First-principles data

According to DFT (PBEsol), a single V atom adsorbed on clean GaN(10-10) (remark: the same calculation in r2SCAN+rVV10 missed its lab check on barriers; the adatom is metastable, as it's lower once it enters or rearranges the surface; assumes that the spin changes freely along the path; functionals disagree on its spin) has an adatom migration barrier for hopping in the most favourable direction of 0.883 eV and an E_d (hopping, second easiest direction) of 2.546 eV. According to DFT (r2SCAN), a La-for-Al substitution neighboring a Zr-for-Al substitution in α-Al2O3 in #167 (lowest-energy configuration for each charge state) (remark: not checked against measurements) has a charge-state -1 relaxation volume, Fermi level pinned to the valence band edge of 34.2 Å^3 and a V_rel (q = -1, E_F = CBM) of 26.3 Å^3. According to DFT (PBEsol), H diffusion along the coincidence interface of Cu(111) with Ti(0001) (matched at 4:3 surface cells, rotated by 30°, Ti strained by -0.6% and -0.6%) (remark: the same calculation in r2SCAN missed its lab check; an idealized interface; the defect probably lies lower away from the interface) has an energy difference between interstitial H and the most stable state of H there of 0.00 eV. According to PBEsol on HSE06 geometries, an O vacancy (charge +2; 1.9 Å into the amorphous Al2O3 from the interface; nearest its centre are O at 1.4 Å, Al at 1.7 Å and O at 1.7 Å) in a stack of amorphous-Al2O3/β-Ga2O3(-201) stack (remark: atoms' shifts narrowly missed their lab check; one small model of the interface; the glass has partly ordered) has an initial-state shift in the 1s binding energy of one oxygen atom caused by the defect centered 1.4 Å away of 1.02 eV, an initial-state shift in the 2p binding energy of one aluminum atom caused by the defect centered 1.7 Å away of 0.96 eV, an initial-state shift in the 1s binding energy of one oxygen atom caused by the defect centered 1.7 Å away of 1.67 eV, an initial-state shift in the 2p binding energy of one aluminum atom caused by the defect centered 1.9 Å away of 0.64 eV, an initial-state shift in the 2p binding energy of one aluminum atom caused by the defect centered 2.0 Å away of 0.74 eV and an initial-state shift in the 1s binding energy of one oxygen atom caused by the defect centered 2.1 Å away of 1.25 eV.